DFT results

Within r2SCAN meta-GGA, rhombohedral Y3Co7B2 in R-3m, rhombohedral is found to have a DOS(EF) of 0.34 per eV per atom.
Within r2SCAN meta-GGA, monoclinic La5Pd5Zn2 in C2/m, monoclinic is found to have a DOS(EF) of 0.57 per eV per atom.